* an N dangling bond (backed by two Si) with Se in place of the N near the interface of SiO2 on Si3N4, 4.4 Å into the amorphous Si3N4 from interface 1: TASK (remark: one site in one model; the glass itself may hold the carrier; the same calculation in HSE06 missed its lab check) transition level above valence band of amorphous Si3N4 (+1/0) 0.27 eV